Within DD-r2SCAN, Re on the Ga site (ReGa) in beta-gallia (6-fold O-coordinated Ga site, mean distance 2.00 Å, total magnetic moment 0 μB for q = +4 and 1 μB for q = +3, metastable configuration for q = +4) (remark: the carrier changes its orbital on the way; such barriers missed their lab check, and real ones can be far lower) is found to have a Marcus capture barrier (electron capture at charge +4) of 2.50 eV.